First-principles data

With RPBE ΔSCF on r²SCAN+rVV10 geometries, we obtain for a surface Co atom (bonded to 9 Co, and to Cl of the adsorbate; 0.1 Å above the adsorbate-free surface's top heavy atom; one of 2 alike) beside the adsorbed product of the step BCl3 → BCl2* + Cl* on bare Co(0001) (coverage 1.19 per nm²) (remark: its lab check passed, but had no case like this; the product may have lower forms; about the mean of a spin-split line) a binding energy offset of the cobalt 2p3/2 photoemission peak from the substrate's own peak of -0.18 eV.